DFT results

a freestanding (011)-oriented monoclinic ZrO2 (P21/c) thin film with a thickness of 8 cation layers (after adsorption of 3 HCl per 38 Å² on each of the two surfaces) was studied in r2SCAN+rVV10 (remark: not checked against measurements), where its cation Bader charge averaged over cation layer 1 on both sides (layer 1 = outermost) equals 2.63 e, its cation Bader charge averaged over cation layer 2 on both sides (layer 1 = outermost) equals 2.65 e, its cation Bader charge averaged over cation layer 3 on both sides (layer 1 = outermost) equals 2.67 e and its cation Bader charge averaged over cation layer 4 on both sides (layer 1 = outermost) equals 2.67 e.
Within r2SCAN+rVV10, the etch step SF6(g) → 2 F (each on 1 Al) + SF4 (on 1 Ni), where the SF4 is held only through its F, with no bond from its S to the surface (SF6 breaking its S-F bond) on clean NiAl(110) surface (A = 0.92 nm² per surface cell) (remark: a structure isn't fully relaxed) is found to have a ZPE correction to the activation energy from the adsorbed state of -0.10 eV and a ZPE correction to the transition-state energy (vs. separated reactants) of -0.10 eV.
Within r2SCAN meta-GGA, an O atom (bonded to 3 Ga; 3.08 Å from the defect) at interstitial H (charge -1; as a hydroxyl; nearest metals Ga at 2.4 Å, Ga at 2.4 Å, Ga at 2.5 Å, Ga at 2.8 Å and Ga at 3.2 Å) in amorphous form of Ga2O3 (remark: not checked against measurements; a learned potential made the glass; metals trap two of the electrons, and in HSE06 such forms are almost never as stable as charge +1; includes a lasting rearrangement of the glass; without the cell's charged background, about 0.2 eV higher per unit of positive charge; with the core hole its sign may differ) is found to have an O 1s binding energy shift in the initial-state approximation, relative to the O mean in the pristine film of 0.22 eV and an O 1s binding energy shift without final-state effects, relative to the same atom in the absence of the defect of 0.09 eV.
A Ga atom (bonded to 5 O; 2.58 Å from the defect) at interstitial H (charge -1; as a hydroxyl; nearest metals Ga at 2.2 Å, Ga at 2.3 Å, Ga at 2.6 Å, Zn at 2.7 Å and Ga at 2.8 Å) in non-crystalline InGaZnO4 formed by cooling at 270 kelvin per picosecond was studied in LAK on r2SCAN geometries (remark: such values missed their lab check; a learned potential made the glass; metals trap two of the electrons, and in HSE06 such forms are almost never as stable as charge +1; includes a lasting rearrangement of the glass), where its ⁷¹Ga quadrupole coupling constant (C_Q) equals -21.7 MHz.
An In atom (with a share of the trapped electrons; neighbours O at 2.15, 2.16, 2.20, 2.22 and 2.35 Å; nearest metal Ga at 2.96 Å; 1.93 Å from the defect) at an O vacancy (charge 0; the missing O was bonded to 2 In and 1 Ga; nearest metals Ga at 1.6 Å, In at 1.9 Å, In at 2.6 Å, In at 3.5 Å and In at 3.7 Å) in amorphous phase of In-Ga-Zn-O with 3:1:1 cation stoichiometry was studied in r2SCAN meta-GGA (remark: such values missed their lab check, which had only other elements; a learned potential made the glass; it may ionize in a larger cell), where its C_Q(¹¹⁵In) equals -151 MHz and its EFG asymmetry parameter η equals 0.80.
Within PBEsol + Boltzmann transport with a constant relaxation time, Mg2Ir5GeB2 in P4/mbm, no. 127 (r2SCAN-relaxed structure) (remark: the same calculation in r2SCAN missed its lab check on Hall coefficients for a constant mean free path; a component's sign depends on the scattering that is assumed; so anisotropic that a polycrystal's value can lie far from the mean) is found to have an ordinary R_H (B ∥ a, B → 0, 295 K) of 3.14 ×10⁻¹⁰ m³/C, an ordinary Hall coefficient R_0 in the low-field limit (T = 295 K, H ∥ c, negative for electrons) of 6.19 ×10⁻¹⁰ m³/C and a direction-averaged initial slope dρ_H/dB of the ordinary Hall resistivity at 295 K (negative if electron-like) of 4.15 ×10⁻¹⁰ m³/C.
the first transition state in the aqueous cleavage of the Si-O bond of Si(CH3)(OH)2-OSiH3 (a cluster model of a low-k organosilicate) by HF2⁻ with NH4⁺ (3 further explicit waters, etchant at 1 mol/L, its parts already together, associative path; at this point: Si-F forms) was studied in B3LYP-D4/C-PCM, where its Si(central)–O(leaving) bond length equals 1.695 Å, its imaginary frequency magnitude equals 157 cm-1, its incipient Si–F bond length equals 2.241 Å and its angle of the bond being formed to the leaving-group bond equals 170 degrees.
Within HSE06 on r2SCAN geometries, an O atom (bonded to 4 In; 3.93 Å from the defect) at interstitial H (charge +1; as a hydroxyl; nearest metals In at 2.5 Å, In at 2.7 Å, Ga at 2.7 Å, In at 2.8 Å and In at 2.9 Å) in amorphous phase of In-Ga-Zn-O with 10:1:1 cation stoichiometry (remark: such values missed their lab check; a learned potential made the glass; includes a lasting rearrangement of the glass) is found to have a ¹⁷O quadrupole coupling C_Q (eQV_zz/h) of 1.71 MHz.